DFT results

Formula & System & Method & Remark & Result \\
\hline
amorphous phase of In-Ga-Zn-O with 3:1:2 cation stoichiometry & Ga atom (bonded to 6 O; 3.53 Å from the defect) at interstitial H (charge -1; as H on metal; nearest metals Zn at 1.7 Å, Ga at 1.8 Å, In at 2.6 Å, Ga at 3.2 Å and Zn at 3.2 Å) & DFT (r2SCAN) & not checked against measurements; a learned potential made the glass; usually not the lowest form at this charge; without the cell's charged background, about 0.2 eV higher per unit of positive charge; with the core hole its sign may differ & initial-state contribution to the Ga 1s binding energy shift from the average over Ga atoms in the defect-free film -0.30 eV; initial-state contribution to the Ga 1s binding energy shift, referenced to the same atom with no defect present -0.07 eV \\
1H-WSe2 monolayer, free-standing, with one top-side Se point vacancy and one Fe atom & - & rev-vdW-DF2 on r²SCAN+rVV10 geometries & not checked against measurements; assumes that the spin changes freely & ΔE‡ for downward passage through the sheet, relative to the landing site on the upper face 2.78 eV; permeation barrier through the sheet from the lower side, relative to the adsorption site where the atom lands 0.41 eV \\
Si(100) (2×1) surface with two H per dimer, one on each dimer atom & reaction Si-H* + ZrCl4 → Si-ZrCl3* + HCl (ligand exchange on a hydrogen-ended surface), periodic surface cell, 1.18 nm² & r²SCAN+rVV10 & - & R(H-Cl) in the transition-state geometry, new bond 1.35 Å; R(Zr-Si) in the transition-state geometry, new bond 2.78 Å; TS bond length of the Si–H bond that is cleaved 2.30 Å; TS bond length of the Zr–Cl bond that is cleaved 2.81 Å; lower bound on the TS imaginary frequency 233 cm⁻¹ \\
reaction Al(CH3)2Cl(g) + SiH4(g) → Al(SiH3)(CH3)Cl(g) + CH4(g) & - & transition-state theory with Eckart tunneling on PBE0-D3(BJ)//ωB97X-D3(BJ) & not checked against measurements & log₁₀[k∞(100 °C)/(cm³ molec⁻¹ s⁻¹)] -29.2; log₁₀[k∞(200 °C)/(cm³ molec⁻¹ s⁻¹)] -25.9; log₁₀[k∞(300 °C)/(cm³ molec⁻¹ s⁻¹)] -23.6; log₁₀[k∞(400 °C)/(cm³ molec⁻¹ s⁻¹)] -21.9 \\